Simulation summary

crystal & space group & system & functional & calculated energy gap [eV] \\
\hline
O2 Sn1 Zn1 & I4$_1$/amd, no. 141 & - & GGA-PBEsol & 0.00 \\
AsOCl & P4/nmm & - & DFT-LDA & 1.69 \\
Hg1 Mg5 Se4 Te2 & P3m1, no. 156 & - & SCAN0 & 2.18 \\
Ge6 Pb1 Si1 & I$\bar{4}$, no. 82 & - & r2SCAN meta-GGA & 0.00 \\
Hf2GaB6 & P6/mmm & - & HSE06 hybrid DFT & 0.00 \\
In4 S1 Se2 Te1 & Cm, no. 8 & -3% isotropic strain within the (100) plane & HSE06+D3(BJ) & 1.69 \\
Co4 Mn1 Sc1 & F$\bar{4}$3m, no. 216 & - & GAM & 0.00 \\
Hf1 Mo1 Se2 Te2 & P3m1, no. 156 & - & PBEsol+DMFT & 0.00 \\